CaMg2F6 (C2/m); DFT (r2SCAN); electron density of states mass 0.59 m_e; effective density of conduction states at 300 K 1.1e+19 per cm³; distance to the next conduction band 2.09 eV; hole mass 13 m_e; hole density of states mass 23 m_e; effective density of valence states at 300 K 2.7e+21 per cm³